DFT results

Formula & Symmetry & Case & Theory & Remark & Result \\
\hline
hexagonal MgGd2Al3 & P63/mmc & - & PBE+U & - & calculated gap between filled and empty bands at the mesh's k-points, which can be wider than the band gap (0 if under 0.1 eV) 0.00 eV \\
Na2AgBi3S6 & C2/m & - & PET-MAD-S 1.6 (machine-learned potential) & doubtful: the cell is unstable against strain in DFT & bulk modulus 48 GPa \\
tetragonal LaSc2S4I & P4/mmm & -3% [100] uniaxial strain, lateral dimensions fixed & HSE03 & - & calculated band gap 1.28 eV \\
rorisite (CaFCl) & P4/nmm & +3.6% biaxial strain in the (100) plane & AM05 & - & energy relative to the unstrained cell 12.20 meV/atom; mean in-plane stress, positive in tension 2.945 GPa \\